Computed values

With GFN1-xTB (tight binding), we obtain for TaW₃SSe₇ (#156) (-1% uniaxial deformation along [112̄0]) a volume of 18.3 Å³/atom.